Simulation summary

Task: estimate the r2SCAN+SOC result for the (11-20) surface plane of rhombohedral MoV6 (R-3) (slab thickness = 5.6 Å).
Answer: surface energy per unit area 3.16 J/m²

Task: estimate the optPBE-vdW result for orthorhombic Ni2Cu2PdSc (Imm2).
Answer: D(E) averaged from about 0.4 eV below to about 0.4 eV above EF 0.846 states/eV per atom and mixing energy relative to ScPdNi4 and ScPdCu4 in the F-43m structure -12.68 meV per atom